Computed values

According to the study of adsorption in HSE06+D4 (starting from r2SCAN's structures), a (111) slab of RhAuZn2 [P4/mmm] has an energy change on carbon adsorption using the HSE06 hybrid functional with Grimme's D4 dispersion of 3.98 eV, a ΔE_ads(CH3) at the HSE06-D4 level of 0.55 eV and a HSE06-D4 adsorption energy of C relative to that of CH3 of 3.43 eV.